Simulation summary

cubic perovskite MnKF3 (Pm-3m, cubic), Ni substitutional on Mn (Ni_Mn), 1 of 8 replaced
functional: r2SCAN meta-GGA
remark: doubtful: it includes the strain energy of another functional's geometry
substitution energy: 1.85 eV

trigonal Te (P3121), (0001) surface, 17.9 Å film
functional: DFT-LDA
remark: doubtful: so small a gap may close between the k-points
computed energy band gap: 0.05 eV
experiment: bulk Te (P3121): band gap = 0.33 eV (0 K)